First-principles data

Zr₅Sn₃C (zirconium tin carbide) (space group P6₃/mcm); hybrid DFT (HSE06); DOS near E_F (about ±0.4 eV) 0.449 states/eV per atom